Computed values

Crystal, Space group, System, Theory, Remark, Result
TiSn2PtSe8, P2/m, "neutral Se vacancy (next to 1 Sn and 2 Ti), 24-atom cell, from the pure elements", PET-MAD-S 1.6 (machine-learned potential), doubtful: it includes the strain energy of another functional's geometry, defect formation enthalpy ΔHf 1.76 eV
(100) ordered Ga0.6Al0.4Sb surface, C2, film thickness 14.5 Å, SOGGA, -, valence band maximum below the vacuum level 4.72 eV
Rb2AsP2, Fmmm, "neutral antisite phosphorus on the arsenic sublattice (P_As), 50-atom cell, chemical potentials of the pure elements", MACE-MPA-0 (machine-learned potential), -, defect formation enthalpy ΔHf -0.18 eV
Nb2VSi2, P4/mbm, "neutral carbon at an interstitial site (C_i), 30-atom cell, chemical potentials of the pure elements", MACE-MPA-0 (machine-learned potential), -, defect formation enthalpy ΔHf -0.25 eV
FeGa, R-3m, "magnesium incorporated on the gallium sublattice (Mg_Ga) (site 1 of 3), site fraction 1/13", SevenNet-l3i5 (machine-learned potential), -, substitutional energy 1.33 eV
Pd8SnSb2, C2/m, -, r²SCAN, -, volume 16.8 Å^3/atom
MgTaGe, P4/nmm, -, PET-OMat-S (machine-learned potential), -, Voigt–Reuss–Hill shear modulus 31.01 GPa; isotropic Young's modulus in the Voigt–Reuss–Hill (VRH) scheme 83.92 GPa; C11 110.3 GPa; C12 103.9 GPa; C13 58.79 GPa; C33 198.3 GPa
Zn7Al, P-6m2, "neutral zinc vacancy (V_Zn) (site 2 of 3), supercell of 48 atoms, under zinc-rich conditions", r2SCAN+D3(BJ)-ATM, -, defect formation enthalpy ΔHf 0.43 eV
CdZn2SSe2, I-4m2, "phosphorus incorporated on the selenium sublattice (P_Se), site fraction 1/10", r²SCAN, -, "unit-cell edge length a 3.993 angstrom; c 17.51 angstrom; doped-site bond distance d_avg, averaged over the 4 nearest neighbours 2.431 angstrom; change in average atomic volume -0.902 %"
Al6As5Sb, C222, "neutral antisite antimony on the aluminum sublattice (Sb_Al) (next to 4 As), 24-atom cell, chemical potentials of the pure elements", DFT-LDA, doubtful: it includes the strain energy of another functional's geometry, defect formation enthalpy ΔHf 2.40 eV
Co2AgCu, Cm, "neutral antisite cobalt on the copper sublattice (Co_Cu), 36-atom cell, chemical potentials of the pure elements", GGA-PBEsol, -, defect formation enthalpy ΔHf 0.45 eV
SrCa3Pt, Pm-3m, -, r²SCAN, -, unit-cell edge length a 5.714 angstrom
(11-20) MgCuAs surface, P3m1, film thickness 8.2 Å, HSE12s, -, calculated min. direct gap 0.570 eV
(100) Tl2PdHgCl6 surface, C2/m, film thickness 10.3 Å, HLE17, -, calculated min. direct gap 1.845 eV
Zn2SSe, Cm, "P substituting for S (site 1 of 3), 1 in 9", vdW-DF2, doubtful: it includes the strain energy of another functional's geometry, substitutional energy 2.18 eV
(100) Co2Zn2Ga surface, P4/mbm, film thickness 8.8 Å, AM05, -, WF 3.89 eV
MgZn3Se3Te, P3m1, "(11-20) surface, 6.2 Å film", HISS, -, calculated min. direct gap 3.355 eV
(001) RhSn4 surface, I41/acd, film thickness 5.8 Å, WC, -, density of states N(E) averaged over approximately EF ± 0.2 eV 0.546 states/eV per atom
CaCu4In, F-43m, -, HSE12s, -, density of states N(E) averaged over approximately EF ± 0.4 eV 0.298 states/eV per atom
(001) Ni4Au2Si7 surface, C2/m, film thickness 14.9 Å, DFT-LDA, doubtful: it includes the strain energy of another functional's geometry, surface energy 2.28 J m-2
Ca2AgAl7, P-4m2, "copper incorporated on the silver sublattice (Cu_Ag), site fraction 1/4", SOGGA, -, density of states N(E) averaged over approximately EF ± 0.4 eV 0.275 states/eV per atom
(10-10) Sc3IrGa5 surface, P-62m, film thickness 22.8 Å, HSE, -, calculated VBM–CBM gap 0.00 eV
Sc2AsSe, R-3m, -, OFR2, -, density of states N(E) averaged over approximately EF ± 0.2 eV 0.429 states/eV per atom; Fermi-surface average of vF 5.419 10⁵ m/s
CrIr3, P63/mmc, "neutral antisite iridium on the chromium sublattice (Ir_Cr), 24-site supercell", r2SCAN+rVV10, -, density of states N(E) averaged over approximately EF ± 0.4 eV 0.801 states/eV per atom; DOS spin polarization near EF 34.07 %; cell spin magnetic moment 5.989 Bohr magnetons; largest atomic spin magnetic moment 2.213 Bohr magnetons